free-standing (110) slab of cubic (Fm-3m) HfO₂ with 5 cation layers, adsorbates: none, symmetry: constrained by r2SCAN+rVV10 (remark: not checked against measurements; keeps its phase only while its symmetry is held) → mean bond length of O bound to 3 cations (at the surface) 2.15 Å, mean Bader charge of O bound to 3 cations (at the surface) -1.32 e